Task: estimate the HSE result for Ti replacing In in rhombohedral In2S3 (R-3c, no. 167) (1 in 16) (remark: doubtful).
Answer: theoretical largest energy gap near the Fermi level 0.934 eV
In experiments on undoped In2S3 (β, I41/amd), the band gap is 2.0 eV (direct).

Q: What does HSE give for the (110) surface of Cs2AgIrCl6 (Fm-3m) (7.1 Å film)?
A: The γ_surf is 0.2 J m-2.

Q: What does PET-MAD-S 1.6 (machine-learned potential) give for a (010)-oriented surface of monoclinic YScN2 (C2/m, no. 12) (5.0 Å film)?
A: The γ_surf is 2.8 J m-2.

Task: estimate the vdW-DF3-opt2 result for I substituting for Te (site 1 of 2) in Sc4AsTe3 (I4/mmm) (1 in 12).
Answer: electronic DOS in a window of about ±0.4 eV centered on the Fermi energy 0.663 states/eV per atom

Task: estimate the r²SCAN result for a neutral interstitial Li atom in monoclinic IrInO4 (P2_1/c, no. 14) (24-atom cell).
Answer: largest atomic shift in the host crystal 0.278 angstrom

Task: estimate the r²SCAN result for a neutral Al-on-Mn antisite in rhombohedral Mn2Cr3AlS8 (R-3m, no. 166) (28-atom cell).
Answer: average outward displacement of the defect's nearest neighbors -0.081 angstrom and largest atomic shift in the host crystal 0.091 angstrom

Q: What does GGA-PBEsol give for Mn replacing Mg in tetragonal MgZr3Ti2 (P4/mmm, no. 123) (1 in 4)?
A: The electronic DOS in a window of about ±0.4 eV centered on the Fermi energy is 1.221 states/eV per atom, the near-EF spin polarization is -4.65 %, the total spin moment per cell is 3.558 μ_B and the largest on-site spin moment is 3.751 μ_B.

Task: estimate the r²SCAN result for monoclinic Pb4Sn4Se2SbTe5 (Cm, no. 8) (far pair).
Answer: closest separation of the Sb atom pair 7.640 angstrom